amorphous In-Ga-Zn-O (In:Ga:Zn = 4:1:1), O atom (bonded to 2 In and 2 Zn; 3.32 Å from the defect) at an O vacancy (charge +2; the missing O was bonded to 3 In and 1 Ga; nearest metals In at 2.2 Å, In at 2.4 Å, Ga at 2.6 Å, In at 2.8 Å and In at 3.8 Å); r2SCAN (remark: such values missed their lab check; a learned potential made the glass); quadrupole coupling C_Q of ¹⁷O: 1.63 MHz; field-gradient asymmetry η: 0.40